Computed values

At the GFN1-xTB (tight binding) level, hexagonal ordered W$_{0.5}$Mo$_{0.5}$SeS (P-6m2) (superlattice, 2/2 stacking) (remark: doubtful: it relaxed to a cell whose proportions differ from the given one's by over 8%) shows an elastic stiffness c33 of 90.26 GPa, an elastic stiffness c44 of 12.02 GPa, a highest Γ-point phonon frequency of the simulation cell of 398.0 cm^-1 and an isotropic Poisson ratio (VRH) of 0.251.